Simulation summary

At the LDA level, the neutral V_Ir defect in NbFeIrAl (space group F-43m) (32-atom cell, chemical potentials of the pure elements) shows a formation enthalpy of 1.4 eV. According to LDA, the neutral Sb_Ni defect (site 1 of 2) in Ni6InSb (space group P-6m2) (24-atom cell, chemical potentials of the pure elements) (remark: doubtful: it includes the strain energy of another functional's geometry) has a formation enthalpy of 1.1 eV. According to PBEsol, AlIn4As2Sb3 (space group Cm) has a cell volume per atom of 31 A^3/atom. According to LDA, the neutral B_i defect in Ti3GaN2 (space group P63/mmc) (cell size N_atoms = 48) has an electronic DOS in a window of about ±0.4 eV centered on the Fermi energy of 0.444 states/eV per atom. At the r²SCAN level, Hf2AlGe4 (space group P-4m2) shows a lattice constant a of 3.745 Å and a unit-cell parameter c of 9.297 Å. According to r²SCAN, the (100) facet of NaFeP (space group P4/nmm) (slab thickness = 11.3 Å) (remark: doubtful) has an E_vac − EF of 3.6 eV. According to r²SCAN+rVV10, the (010) surface of Nb5Cr (space group Cmmm) (13.4 Å film) has an electronic DOS in a window of about ±0.2 eV centered on the Fermi energy of 1.143 states/eV per atom. At the HSE12s level, the (100) facet of iridium diboride (IrB2) (space group Pmmn) (slab thickness = 7.8 Å) shows an electronic DOS in a window of about ±0.2 eV centered on the Fermi energy of 0.167 states/eV per atom. At the r²SCAN level, V3GaC (space group Cmcm) shows a cell volume per atom of 12 A^3/atom. At the r²SCAN+rVV10 level, the Sb_Se defect in MgPb2S2Se (space group P3m1) (substituted fraction x = 1/4) shows a substitution energy of 2.7 eV. According to HSE06, Al substituting for Zn (next to 3 S and 1 Te) in Zn3S2Te (space group R3m) (1 in 12) has a calculated ε(lowest unoccupied) − ε(highest occupied) of 0.000 eV. According to EAM (force field), Ta3TiCu3 (space group P-6m2) has an isotropic shear modulus μ (Hill approximation) of 28.60 GPa, a VRH Young's modulus of 79.80 GPa, a highest Γ-point phonon frequency of the simulation cell of 315.5 1/cm, an alloy formation enthalpy from the P6/mmm parent compounds Ta4Cu3 and Ti4Cu3 of 51.80 meV per atom, a polycrystalline Poisson's ratio ν (Hill average) of 0.395 and a longitudinal acoustic velocity (polycrystalline average) of 3.687 km/s. At the PBEsol level, the (010) facet of Ba2SnBi2 (space group Immm) (slab thickness = 11.1 Å) shows a calculated band-gap energy of 0.0 eV. At the PET-OMAD-S (machine-learned potential) level, W-site vanadium (next to 2 S and 4 Se) in W3ReSSe7 (space group P1) (substituted fraction x = 1/6) (remark: doubtful: it includes the strain energy of another functional's geometry) shows a substitution energy of -0.6 eV. According to r²SCAN, the neutral Al_As defect (next to 1 Al and 3 Ga) in Ga2Al2N3As (space group P1) (cell size N_atoms = 32) has an electronic DOS in a window of about ±0.4 eV centered on the Fermi energy of 0.104 states/eV per atom. At the rev-vdW-DF2 level, the neutral V_Br defect in Li2HfBr6 (space group P-31m) (cell size N_atoms = 27) shows a calculated largest eigenvalue gap in the neighborhood of the Fermi level of 3.264 eV and a calculated ε(lowest unoccupied) − ε(highest occupied) of 0.000 eV.